First-principles data

SiF4* decomposition to SiF3* + F* on the Si termination of C49-TiSi2(021) in the a < c < b cell setting / harmonic transition-state theory on RPBE//rev-vdW-DF2 (remark: DFT didn't follow the whole path) / lg(k_fwd/s⁻¹) at 200 °C: 2.9 / lg(k_fwd/s⁻¹) at 300 °C: 4.4 / lg(k_fwd/s⁻¹) at 400 °C: 5.4 / 300 °C reverse rate constant per site at unit coverages, log10(k/s⁻¹): 4.2 / log10 γ at 300 °C, γ = reaction probability per gas-surface collision: -11.3
surface reaction MoOCl3(ads) + Zn(ads) → MoOCl2(ads) + ZnCl(ads) on Mo(110) / harmonic transition-state theory on optB88-vdW//rev-vdW-DF2 (remark: the same calculation in rev-vdW-DF2 missed its lab check on barriers; only an estimate, as no saddle converged) / base-10 logarithm of the per-site forward rate constant in s⁻¹ at 200 °C and unit coverages: 5.8 / base-10 logarithm of the per-site forward rate constant in s⁻¹ at 300 °C and unit coverages: 7.1 / base-10 logarithm of the per-site forward rate constant in s⁻¹ at 400 °C and unit coverages: 7.9 / 300 °C reverse rate constant per site at unit coverages, log10(k/s⁻¹): 8.2
Rh(C2H4)(PF3)2* → Rh(PF3)2* + C2H4* on Rh(111) / harmonic transition-state theory on RPBE//rev-vdW-DF2 / lg(k_fwd/s⁻¹) at 200 °C: 10.7 / lg(k_fwd/s⁻¹) at 300 °C: 11.2 / lg(k_fwd/s⁻¹) at 400 °C: 11.5 / 300 °C reverse rate constant per site at unit coverages, log10(k/s⁻¹): 6.8
Hf(NH2)Cl2* fragmentation step giving HfCl2* + NH2* on a HfN(100) slab with an Hf/N mixed termination / harmonic transition-state theory on rev-vdW-DF2 (remark: this method missed its lab check on barriers) / lg(k_fwd/s⁻¹) at 200 °C: 3.1 / lg(k_fwd/s⁻¹) at 300 °C: 4.8 / lg(k_fwd/s⁻¹) at 400 °C: 6.0
reaction Ru(EtCp)* → Ru(cyclo[C(CHCH3)CHCHCHCH])* + H* on Ru(0001) / harmonic transition-state theory on r²SCAN+rVV10//rev-vdW-DF2 (remark: the same calculation in rev-vdW-DF2 missed its lab check on barriers) / lg(k_fwd/s⁻¹) at 200 °C: 6.4 / lg(k_fwd/s⁻¹) at 300 °C: 7.4 / lg(k_fwd/s⁻¹) at 400 °C: 8.2 / 300 °C reverse rate constant per site at unit coverages, log10(k/s⁻¹): 5.1
elementary step Ti(N(CH3)2)2Cl2* + AlH2* → Ti(N(CH3)2)2Cl* + AlH2Cl* over the Al-terminated (110) surface of Al3Ti / harmonic transition-state theory on RPBE//rev-vdW-DF2 / base-10 logarithm of the per-site forward rate constant in s⁻¹ at 200 °C and unit coverages: 7.8 / base-10 logarithm of the per-site forward rate constant in s⁻¹ at 300 °C and unit coverages: 8.7 / base-10 logarithm of the per-site forward rate constant in s⁻¹ at 400 °C and unit coverages: 9.4 / 300 °C reverse rate constant per site at unit coverages, log10(k/s⁻¹): 3.0
CH2CHC* → CHCHC* + H* on Ni/Si-terminated NiSi(111) / harmonic transition-state theory on RPBE//rev-vdW-DF2 / lg(k_fwd/s⁻¹) at 200 °C: 2.2 / lg(k_fwd/s⁻¹) at 300 °C: 4.1 / lg(k_fwd/s⁻¹) at 400 °C: 5.5 / 300 °C reverse rate constant per site at unit coverages, log10(k/s⁻¹): 1.2
the reaction acac* + NH3* → Hacac* + NH2* on Ir(111), Hacac: acetylacetone (enol), acac: acetylacetonate / harmonic transition-state theory on r²SCAN+rVV10//rev-vdW-DF2 (remark: the same calculation in rev-vdW-DF2 missed its lab check on barriers) / base-10 logarithm of the per-site forward rate constant in s⁻¹ at 200 °C and unit coverages: 1.4 / base-10 logarithm of the per-site forward rate constant in s⁻¹ at 300 °C and unit coverages: 3.2 / base-10 logarithm of the per-site forward rate constant in s⁻¹ at 400 °C and unit coverages: 4.4 / 300 °C reverse rate constant per site at unit coverages, log10(k/s⁻¹): 7.4